Computed values

## Fe5Pt4Co (space group #47)
r2SCAN results
average DOS within approximately ±0.2 eV of the Fermi level: 0.723 states/eV per atom
spin polarization P close to the Fermi level: -58.83 %
maximum local spin moment: 3.187 Bohr magnetons

## RuPt (space group P4/mmm), +3.38% shear strain between [001] and [100]
rSCAN results
average DOS within approximately ±0.2 eV of the Fermi level: 1.332 states/eV per atom
Fermi velocity averaged over the Fermi surface: 4.867 10⁵ m/s

## Pt7Cu (space group #225)
HSE06 results
average DOS within approximately ±0.2 eV of the Fermi level: 0.701 states/eV per atom

## Pd5GaP (space group #123)
PBEsol+SOC results
average DOS within approximately ±0.2 eV of the Fermi level: 0.133 states/eV per atom

## Ba2Zn7Al (space group #115)
r2SCAN+D3(BJ) results
average DOS within approximately ±0.2 eV of the Fermi level: 0.573 states/eV per atom

## Ni2CuSn (space group Fm-3m)
WC results
average DOS within approximately ±0.2 eV of the Fermi level: 0.543 states/eV per atom
Fermi velocity averaged over the Fermi surface: 6.192 10⁵ m/s

## Ti2CoPd2Si4 (space group P-3m1), +1.6% uniaxial strain along [11-20]
PBEsol results
average DOS within approximately ±0.2 eV of the Fermi level: 0.595 states/eV per atom
strain energy E_s: 1.518 meV atom⁻¹
uniaxial stress σ (positive in tension): 2.275 GPa

## Cu5CoPd3Pt (space group #25)
PBEsol results
average DOS within approximately ±0.2 eV of the Fermi level: 0.874 states/eV per atom
spin polarization P close to the Fermi level: -42.36 %
maximum local spin moment: 1.802 Bohr magnetons

## Zr5Ni4Al (space group P4/m), +1.6% uniaxial strain along [110]
AM05 results
average DOS within approximately ±0.2 eV of the Fermi level: 0.709 states/eV per atom

## Lu3CP (space group #63), at the lattice parameters of Sc3CP
optB88-vdW results
average DOS within approximately ±0.2 eV of the Fermi level: 0.698 states/eV per atom

## InSe (space group P63/mmc), started as wurtzite
HSE06+D3(BJ) results
average DOS within approximately ±0.2 eV of the Fermi level: 0.413 states/eV per atom
Fermi velocity averaged over the Fermi surface: 7.329 10⁵ m/s

## Ti2Au3 (space group #63), at the lattice parameters of Ti2Pd3
HSE06 results
average DOS within approximately ±0.2 eV of the Fermi level: 0.322 states/eV per atom
spin polarization P close to the Fermi level: 23.58 %
maximum local spin moment: 0.802 Bohr magnetons

## FeTi2S4 (space group #12), at p = 2 GPa
r2SCAN results
average DOS within approximately ±0.2 eV of the Fermi level: 0.509 states/eV per atom

## Co3NiCu2 (space group #38)
r2SCAN results
average DOS within approximately ±0.2 eV of the Fermi level: 0.809 states/eV per atom
spin polarization P close to the Fermi level: -68.60 %
maximum local spin moment: 1.982 Bohr magnetons

## WAs2 (tungsten diarsenide) (space group #36), -1% uniaxial strain parallel to [001]
LDA results
average DOS within approximately ±0.2 eV of the Fermi level: 0.218 states/eV per atom

## ZrTaGa4 (space group #191)
r2SCAN-L results
average DOS within approximately ±0.2 eV of the Fermi level: 0.813 states/eV per atom

## beta-diniobium carbide (space group #162)
r2SCAN results
average DOS within approximately ±0.2 eV of the Fermi level: 0.401 states/eV per atom

## Ta7Co (space group Im-3m)
r2SCAN-L results
average DOS within approximately ±0.2 eV of the Fermi level: 1.095 states/eV per atom

## Ir4MgZnHf2 (space group #139), at the lattice parameters of Ir4MgZnAl2
MS1 results
average DOS within approximately ±0.2 eV of the Fermi level: 0.163 states/eV per atom

## CuZnAs (space group #186), -1.5% (11-20) biaxial strain
r2SCAN results
average DOS within approximately ±0.2 eV of the Fermi level: 0.047 states/eV per atom
strain energy E_s: 3.532 meV atom⁻¹
avg. in-plane stress (+ = tension): -2.127 GPa

## Ti2CrIr2NiAl2 (space group #115)
LDA results
average DOS within approximately ±0.2 eV of the Fermi level: 0.573 states/eV per atom
spin polarization P close to the Fermi level: -30.82 %
polycrystalline shear modulus in the Voigt-Reuss-Hill approximation: 92.58 GPa
Young's modulus (Voigt–Reuss–Hill average): 244.2 GPa
elastic tensor component C11: 372.6 GPa
elastic tensor component C12: 112.3 GPa

## Co3PdNi4 (space group #12), biaxially strained by +2% in the (100) plane, cell otherwise fixed
PBEsol results
average DOS within approximately ±0.2 eV of the Fermi level: 1.216 states/eV per atom
spin polarization P close to the Fermi level: -73.98 %
maximum local spin moment: 1.767 Bohr magnetons
strain energy E_s: 12.62 meV atom⁻¹
avg. in-plane stress (+ = tension): 8.853 GPa

## SrPdAs (space group #187)
HSE06 results
remark: doubtful: the average over energy may be far from the value at the Fermi level itself, and can even change the other way
average DOS within approximately ±0.2 eV of the Fermi level: 0.365 states/eV per atom

## WHf2SSe5 (space group Cm)
rev-vdW-DF2 results
average DOS within approximately ±0.2 eV of the Fermi level: 0.474 states/eV per atom